Within PET-OMAD-S (machine-learned potential), Tl9Sb2AsS9 in P3m1 ((11-20) in-plane biaxial strain of +3%) is found to have a volume per atom of 27.3 Å³/atom.